First-principles data

a shorted capacitor of polar (Pca21) Hf0.5Zr0.5O2 (001) between W(110) electrodes (8 cation planes thick, ordered alloy, bcc W strained to fit the film, abrupt single-domain model, polarization counted from cubic fluorite, at the interface that the polarization points toward) was studied in r²SCAN+rVV10 (remark: not checked against measurements), where its 2D density of O(film)···W(electrode) close contacts equals 8.8 per nm², its minimum distance between O in the film and W in the electrode equals 2.02 Å, its average contact length d_avg from oxygen in the film to tungsten in the electrode equals 2.09 Å, its 2D density of Zr(film)···W(electrode) close contacts equals 15.1 per nm², its minimum distance between Zr in the film and W in the electrode equals 2.82 Å and its average contact length d_avg from zirconium in the film to tungsten in the electrode equals 3.26 Å.
Within r²SCAN+rVV10, a shorted capacitor of monoclinic (P21/c) HfO2 (001) between W(110) electrodes (8 cation planes thick, clamped to the polar phase's lattice, twofold axis a along the polar phase's long axis, bcc W strained to fit the film, abrupt single-domain model, at the wider of its two interfaces) (remark: not checked against measurements; the film reconstructed here) is found to have a 2D density of O(film)···W(electrode) close contacts of 11.5 per nm², a minimum distance between O in the film and W in the electrode of 2.04 Å, an average contact length d_avg from oxygen in the film to tungsten in the electrode of 2.16 Å, a 2D density of Hf(film)···W(electrode) close contacts of 30.6 per nm², a minimum distance between Hf in the film and W in the electrode of 2.80 Å and an average contact length d_avg from hafnium in the film to tungsten in the electrode of 3.47 Å.